{"formula": "LiYCu2P2", "sg": "P-3m1", "case": "r2SCAN structure", "xc": "DFT-HSE06", "remark": "its Fermi surface is small, so slight doping could change this greatly", "ballistic conductance per area (across the (0001) plane) [×10¹⁵ S/m²]": 0.0501, "ballistic conductance per area (across the (10-10) plane) [×10¹⁵ S/m²]": 0.0487, "ballistic conductance per area (across the (11-20) plane) [×10¹⁵ S/m²]": 0.0482, "ballistic conductance per area (across the (10-11) plane) [×10¹⁵ S/m²]": 0.0483}
{"formula": "bare (100)-oriented silicon surface with asymmetric dimers in a primitive (2×2) pattern", "case": "surface Si atom (bonded to 3 Si, and to Cl of the adsorbate; 0.3 Å below the adsorbate-free surface's top heavy atom) beside reacted BCl3 (split into BCl2 (on Si) and Cl (on Si)), adsorption density 0.85 nm⁻²", "xc": "HSE06 ΔSCF on r²SCAN+rVV10 geometries", "remark": "its lab check passed, but had no case like this; other products may be lower", "core-level Si 2p3/2 binding energy (from the vacuum level of the adsorbate-free surface, calibrated to one measured line) [eV]": 105.17, "core-level Si 2p3/2 binding-energy shift (relative to the substrate's own line) [eV]": 0.88}
{"formula": "adsorbate-free Ag(111) surface", "case": "ordered monolayer of the carboxylic acid C19H38O2 (R-COOH → RCOO* + ½ H2, R = octadecyl), coverage 5.56 molecules nm⁻², 2 per surface cell", "xc": "optB88-vdW on rev-vdW-DF2 geometries", "remark": "not checked against measurements", "reaction energy per molecule (from the uncoated surface and the gas, negative if favourable) [eV]": -2.50}
{"formula": "dissociation of an isolated CH2FCHF2 molecule into CH2FCHF and F⁻ upon capture of a free electron", "case": "parent molecule: 1,1,2-trifluoroethane", "xc": "ωB97M-V//ωB97X-D3(BJ)", "remark": "not checked against measurements", "thermochemical threshold energy at 0 K [eV]": 1.72}
{"formula": "non-crystalline In–Ga–Zn oxide with [In]:[Ga]:[Zn] = 3:1:2", "case": "O atom (bonded to 3 In and 1 Zn; to 2 In and 1 Zn without the defect; 3.06 Å from the defect) at an O vacancy holding one H (charge +1; as H on metal; the missing O was bonded to 3 In and 1 Ga; nearest metals In at 2.0 Å, In at 2.2 Å, In at 2.3 Å, Ga at 2.8 Å and Zn at 3.2 Å)", "xc": "DFT-r2SCAN", "remark": "not checked against measurements; a learned potential made the glass; without the cell's charged background, about 0.2 eV higher per unit of positive charge; with the core hole its sign may differ", "initial-state O 1s binding-energy shift (relative to its element's mean in the defect-free film) [eV]": 0.07, "initial-state O 1s binding-energy shift (relative to the same atom without the defect) [eV]": 0.02}
{"formula": "elementary step Ru(CH2CHCHCH2)* → Ru(CH2CHCHCH)* + H* on O-covered Ru(0001) with 11.8 preadsorbed O atoms per nm²", "case": "slab cell with a surface area of 1.02 nm²", "xc": "RPBE//rev-vdW-DF2", "remark": "this method puts whole depositions too far uphill", "reaction energy (each species adsorbed separately) [eV]": 0.84}
{"formula": "surface reaction CH3NCH_ads → CH3NC_ads + H_ads on single-crystal Mo(321)", "xc": "rev-vdW-DF2", "C-H distance in the transition state (breaking bond) [Å]": 1.48, "magnitude of the transition state's imaginary frequency (rigid slab) [cm-1]": 851, "net Bader charge on the adsorbate in the transition state [e]": -1.27, "zero-point correction to the forward barrier [eV]": -0.17}
{"formula": "the gas-phase ligand exchange Rh(CH2CHCH2)3 + SiH2Cl2 → Rh(CH2CHCH2)2Cl + SiH2ClCH2CHCH2", "xc": "ωB97X-D3(BJ)", "Rh-Cl distance (new bond in the first product) [Å]": 2.34, "Rh-Cl Mayer bond order (new bond in the first product)": 0.78, "Hirshfeld charge on the Rh in the first product [e]": 0.38, "Si-C distance (new bond in the second product) [Å]": 1.87, "Si-C Mayer bond order (new bond in the second product)": 1.05, "Hirshfeld charge on the Si in the second product [e]": 0.34}
{"formula": "4H-SiC", "sg": "P63mc", "case": "Pb on C's site, 4H polytype, hexagonal (h) C site, neutral", "xc": "DFT-HSE06", "remark": "from a small supercell, whose images affect the defect strongly", "on-site force constant of Pb (softest direction) [eV/Å²]": 26.3, "on-site force constant of Pb (intermediate direction) [eV/Å²]": 27.3, "on-site force constant of Pb (stiffest direction) [eV/Å²]": 27.3}
{"formula": "Si2N2O layer on Si(001)", "case": "Si dangling bond (backed by three Si, a centre of the Pb family) near the interface, 0.8 Å into the Si from interface 1, total charge 0, reaction: Si-H + HF → Si-F + H2", "xc": "r²SCAN + transition-state theory with a kT/h prefactor", "remark": "one path at one site in one model; an end point may not be fully relaxed; not checked against measurements", "log10 of the zero-point-corrected forward rate per second (at 125 °C)": 10.3, "log10 of the zero-point-corrected forward rate per second (at 400 °C)": 11.6, "log10 of the zero-point-corrected reverse rate per second (at 125 °C)": -2.7, "log10 of the zero-point-corrected reverse rate per second (at 400 °C)": 3.9}
{"formula": "monoclinic HfZrO4 (HZO)", "sg": "Pc, no. 7", "case": "fluorine–hydrogen complex (F_O–H_i), polar orthorhombic phase, Hf and Zr in alternate (001) planes, charge -1, spin 1/2, on the O site with 1 Hf and 2 Zr at a mean 2.11 Å, about C1 symmetry, nucleus: Zr with 6 O at 2.12 to 2.48 Å, 1 F at 2.15 Å and 1 H at 2.16 Å, with the most spin", "xc": "PBEsol on HSE06 geometries", "remark": "hardly checked against measurements for such a metal; this charge is never the stable one; much of the isotropic part may be the PAW potential's error; the isotropic part is numerically unsure by about 3 MHz; the orbital term is left out, and may be large; the isotropic part lacks core polarization", "isotropic ⁹¹Zr hyperfine coupling a [MHz]": 10.4}
{"formula": "tetragonal MoSi2 (molybdenum disilicide)", "sg": "I4/mmm, no. 139", "case": "suspended (110)-oriented film, 1.13 nm in thickness,, 5 atomic planes, ordered array of 5.6 F adatoms per nm² on the upper surface, at 300 K, current flow in the [1-10] direction", "xc": "DFT-r2SCAN", "remark": "not checked against measurements", "ballistic conductance per width (Fermi level shifted by -0.2 eV) [G₀/nm]": 6.58, "ballistic conductance per width (Fermi level shifted by -0.1 eV) [G₀/nm]": 4.54, "ballistic conductance per width (Fermi level shifted by +0.1 eV) [G₀/nm]": 3.53, "ballistic conductance per width (Fermi level shifted by +0.2 eV) [G₀/nm]": 4.56}